formula  symmetry  functional  result
orthorhombic Mg₆Au₅As  No. 71  r2SCAN meta-GGA  electrons per atom (filled shells, Au 5d) 9.8; band centre from the Fermi level (filled shells, Au 5d) -5.09 eV; electrons per atom (filled shells, As 4s) 1.9; band centre from the Fermi level (filled shells, As 4s) -11.23 eV; electrons per atom (filled shells, As 4p) 4.6; band centre from the Fermi level (filled shells, As 4p) -3.46 eV
tetragonal La₂Au₄Zn₃Ga  No. 115  r2SCAN meta-GGA  electrons per atom (filled shells, Zn 3d) 10; band centre from the Fermi level (filled shells, Zn 3d) -7.51 eV; electrons per atom (filled shells, Ga 4s) 1.4; band centre from the Fermi level (filled shells, Ga 4s) -6.43 eV; electrons per atom (filled shells, Ga 4p) 2.7; band centre from the Fermi level (filled shells, Ga 4p) -2.83 eV
tetragonal Pd₅PtAs  No. 123  r2SCAN meta-GGA  electrons per atom (filled shells, Pd 4d) 9.2; band centre from the Fermi level (filled shells, Pd 4d) -2.82 eV; electrons per atom (filled shells, Pt 5d) 9.1; band centre from the Fermi level (filled shells, Pt 5d) -2.54 eV; electrons per atom (filled shells, As 4s) 1.6; band centre from the Fermi level (filled shells, As 4s) -12.44 eV
orthorhombic YCo₂Zn₅  No. 71  r2SCAN meta-GGA  electrons per atom (filled shells, Y 4d) 2.6; band centre from the Fermi level (filled shells, Y 4d) -1.98 eV; electrons per atom (filled shells, Co 3d) 8.0; band centre from the Fermi level (filled shells, Co 3d) -2.07 eV; electrons per atom (filled shells, Zn 3d) 10; band centre from the Fermi level (filled shells, Zn 3d) -7.41 eV
C9H12Br2CuN4O3  P-1  r²SCAN+rVV10  electrons per atom (filled shells, N 2p) 3.5; band centre from the valence band top (filled shells, N 2p) -6.57 eV; electrons per atom (filled shells, H 1s) 0.6; band centre from the valence band top (filled shells, H 1s) -6.50 eV; electrons per atom (filled shells, Br 4p) 5.6; band centre from the valence band top (filled shells, Br 4p) -1.31 eV
RbSnSbSe3  P21/m  r²SCAN+rVV10  electrons per atom (filled shells, Rb 4p) 6.0; band centre from the valence band top (filled shells, Rb 4p) -11.71 eV; electrons per atom (filled shells, Sn 5s) 1.6; band centre from the valence band top (filled shells, Sn 5s) -6.41 eV; electrons per atom (filled shells, Sn 5p) 2.1; electrons per atom (filled shells, Sb 5s) 2.0
Ni2In-type CaH₂  No. 194  r2SCAN meta-GGA  electrons per atom (filled shells, H 1s) 1.6; band centre from the valence band top (filled shells, H 1s) -3.71 eV
monoclinic ZnSO₄·4H₂O  No. 14  r²SCAN+rVV10  electrons per atom (filled shells, O 2p) 5.0; band centre from the valence band top (filled shells, O 2p) -3.24 eV
monoclinic BaPbSiS₄  No. 11  r²SCAN+rVV10  electrons per atom (filled shells, Ba 5p) 6.0; band centre from the valence band top (filled shells, Ba 5p) -12.02 eV; electrons per atom (filled shells, Pb 6s) 2.0; band centre from the valence band top (filled shells, Pb 6s) -6.39 eV; electrons per atom (filled shells, Pb 6p) 1.4; electrons per atom (filled shells, Si 3p) 2.2
orthorhombic Sc₂Pd₅Pt  No. 55  r2SCAN meta-GGA  electrons per atom (filled shells, Sc 3d) 1.7; band centre from the Fermi level (filled shells, Sc 3d) -2.67 eV; electrons per atom (filled shells, Pd 4d) 9.3; band centre from the Fermi level (filled shells, Pd 4d) -2.77 eV; electrons per atom (filled shells, Pt 5d) 9.0; band centre from the Fermi level (filled shells, Pt 5d) -3.03 eV
Zr5ZnSn3  P63/mcm  r2SCAN meta-GGA  electrons per atom (filled shells, Sn 5p) 3.0; band centre from the Fermi level (filled shells, Sn 5p) -2.53 eV
Ba2Pt2In3  C2/m  r2SCAN meta-GGA  electrons per atom (filled shells, In 5p) 2.4; band centre from the Fermi level (filled shells, In 5p) -2.78 eV
monoclinic Ta₂NiSe₆  No. 12  r²SCAN+rVV10  electrons per atom (filled shells, Ni 3d) 8.8; band centre from the Fermi level (filled shells, Ni 3d) -1.92 eV; electrons per atom (filled shells, Ta 5d) 3.8; electrons per atom (filled shells, Se 4p) 4.4; band centre from the Fermi level (filled shells, Se 4p) -3.35 eV
triclinic Na₂B₂O₄(OH)₄·6H₂O  No. 2  r²SCAN+rVV10  electrons per atom (filled shells, H 1s) 0.4; band centre from the valence band top (filled shells, H 1s) -6.82 eV; electrons per atom (filled shells, B 2p) 1.0; band centre from the valence band top (filled shells, B 2p) -5.85 eV; electrons per atom (filled shells, O 2p) 4.8; band centre from the valence band top (filled shells, O 2p) -3.64 eV
orthorhombic Sr₃Pd₂Bi₃  No. 63  r²SCAN+rVV10  electrons per atom (filled shells, Pd 4d) 9.5; band centre from the Fermi level (filled shells, Pd 4d) -2.70 eV; electrons per atom (filled shells, Bi 6s) 1.8; band centre from the Fermi level (filled shells, Bi 6s) -10.93 eV; electrons per atom (filled shells, Bi 6p) 4.1; band centre from the Fermi level (filled shells, Bi 6p) -2.44 eV
TaVMoFe  F-43m  r2SCAN meta-GGA  electrons per atom (filled shells, Ta 5d) 4.0; band centre from the Fermi level (filled shells, Ta 5d) -2.60 eV; electrons per atom (filled shells, V 3d) 3.8; band centre from the Fermi level (filled shells, V 3d) -2.02 eV; electrons per atom (filled shells, Mo 4d) 5.5; band centre from the Fermi level (filled shells, Mo 4d) -2.43 eV
LaMgPdCu  R3m  r2SCAN meta-GGA  electrons per atom (filled shells, La 5d) 2.4; band centre from the Fermi level (filled shells, La 5d) -2.14 eV; electrons per atom (filled shells, La 4f) 0.2; band centre from the Fermi level (filled shells, La 4f) -2.15 eV; electrons per atom (filled shells, Pd 4d) 9.4; band centre from the Fermi level (filled shells, Pd 4d) -3.32 eV
La3Pt4Au2  C2/m  r2SCAN meta-GGA  electrons per atom (filled shells, Au 5d) 9.6; band centre from the Fermi level (filled shells, Au 5d) -4.58 eV
Ca2In3Si2  C2/m  r2SCAN meta-GGA  electrons per atom (filled shells, In 5s) 1.3; band centre from the Fermi level (filled shells, In 5s) -5.14 eV; electrons per atom (filled shells, In 5p) 2.1; band centre from the Fermi level (filled shells, In 5p) -3.19 eV; electrons per atom (filled shells, Si 3p) 3.3; band centre from the Fermi level (filled shells, Si 3p) -2.92 eV
monoclinic Mg₂Au₄Zn  No. 12  r2SCAN meta-GGA  electrons per atom (filled shells, Au 5d) 9.8; band centre from the Fermi level (filled shells, Au 5d) -4.93 eV; electrons per atom (filled shells, Zn 3d) 10; band centre from the Fermi level (filled shells, Zn 3d) -7.85 eV
tetragonal BaPb₂AtF₅  No. 129  r2SCAN meta-GGA  electrons per atom (filled shells, At 6p) 5.4; band centre from the valence band top (filled shells, At 6p) -1.00 eV; electrons per atom (filled shells, F 2p) 5.7; band centre from the valence band top (filled shells, F 2p) -4.04 eV
monoclinic BaMn(PO₄)₂  No. 12  r²SCAN+U  electrons per atom (filled shells, O 2p) 5.0; band centre from the valence band top (filled shells, O 2p) -2.79 eV
tetragonal Rb₂InBr₅  No. 107  r²SCAN+rVV10  electrons per atom (filled shells, Rb 4p) 6.0; band centre from the valence band top (filled shells, Rb 4p) -9.55 eV; electrons per atom (filled shells, In 5s) 0.9; band centre from the valence band top (filled shells, In 5s) -5.66 eV; electrons per atom (filled shells, In 5p) 1.5; electrons per atom (filled shells, Br 4p) 5.5
monoclinic Ba₃Ir₂Sn₄  No. 12  r2SCAN meta-GGA  electrons per atom (filled shells, Ba 5p) 6.0; band centre from the Fermi level (filled shells, Ba 5p) -13.92 eV; electrons per atom (filled shells, Ir 5d) 8.3; band centre from the Fermi level (filled shells, Ir 5d) -2.39 eV; electrons per atom (filled shells, Sn 5s) 1.6; band centre from the Fermi level (filled shells, Sn 5s) -7.37 eV